Calculated properties

- Ca3HfZrO7 (space group I4mm): evGW0@r2SCAN computed Eg^dir 5.632 eV